Crystal & Symmetry & Theory & Mean electron mass [m_e] \\
\hline
GaIn2FeSe4 & #1 & r2SCAN+rVV10 & 2.73 \\
CdAg2GeSe4 & #82 & r2SCAN+rVV10 & 0.09 \\
KCuSn4Te5 & I-4 & r²SCAN & 0.27 \\
Zr2Rb2O5 & #12 & r²SCAN & 0.51 \\
GeTe & Pnma & r2SCAN+D4 & 0.25 \\
mercuric chloride & #166 & r2SCAN+rVV10 & 0.38 \\
MnBiS2Br & #12 & r2SCAN+rVV10 & 0.52 \\
ordered MnSe0.5S0.5 & #59 & r²SCAN & 0.87 \\